Computed values

- trigonal TaTiCN [P3m1]: GGA-PBE electronic density of states near the Fermi level (within about 0.4 eV) 0.431 states/eV per atom
- cubic Laves phase HfNi2: r2SCAN meta-GGA electronic density of states near the Fermi level (within about 0.4 eV) 0.672 states/eV per atom
- hexagonal BaAsP [P6/mmm], 2/2 SL: DFT-LDA electronic density of states near the Fermi level (within about 0.4 eV) 0.452 states/eV per atom
- monoclinic PtPdSi2 [P21/m]: LDA (VWN) electronic density of states near the Fermi level (within about 0.4 eV) 0.262 states/eV per atom
- orthorhombic Zr2MoWGe4Si4 [Pmc21], 2/2 SL: r2SCAN meta-GGA electronic density of states near the Fermi level (within about 0.4 eV) 0.336 states/eV per atom
- monoclinic Ti2Ta2Si3Ge [Pm]: optB88-vdW electronic density of states near the Fermi level (within about 0.4 eV) 0.615 states/eV per atom
- monoclinic PtPdSiGe [Pc], 2/2 SL: SCAN electronic density of states near the Fermi level (within about 0.4 eV) 0.294 states/eV per atom
- WMoP2SbAs [Cm], 1 + 1 superlattice: LDA+SOC electronic density of states near the Fermi level (within about 0.4 eV) 0.427 states/eV per atom
- tetragonal MnFeCo [I4mm]: GGA-PBEsol electronic density of states near the Fermi level (within about 0.4 eV) 1.211 states/eV per atom, spin polarization P close to the Fermi level 24.05 %, maximum site-projected spin moment 2.189 Bohr magnetons
- tetragonal NiPtFe2 [P4/mmm], 2/2 SL: RPBE electronic density of states near the Fermi level (within about 0.4 eV) 0.804 states/eV per atom, spin polarization P close to the Fermi level -52.46 %, maximum site-projected spin moment 2.869 Bohr magnetons
- orthorhombic Mn2AsP [Pmc21], 3/3 SL: WC electronic density of states near the Fermi level (within about 0.4 eV) 0.668 states/eV per atom, spin polarization P close to the Fermi level -35.26 %, maximum site-projected spin moment 1.766 Bohr magnetons
- trigonal Ta2SnSiC4 [P3m1], 1/1 SL: GGA-PBE electronic density of states near the Fermi level (within about 0.4 eV) 0.326 states/eV per atom
- ZrHfCN [P4/mmm]: r2SCAN meta-GGA electronic density of states near the Fermi level (within about 0.4 eV) 0.225 states/eV per atom
- hexagonal Li2CuAgF4 [P-6m2], 1/1 SL: r2SCAN meta-GGA electronic density of states near the Fermi level (within about 0.4 eV) 0.233 states/eV per atom
- CsCl-type MgAu: GGA-PBEsol electronic density of states near the Fermi level (within about 0.4 eV) 0.274 states/eV per atom
- orthorhombic Au2Pd2In3Sn [Pmm2]: r2SCAN+SOC electronic density of states near the Fermi level (within about 0.4 eV) 0.350 states/eV per atom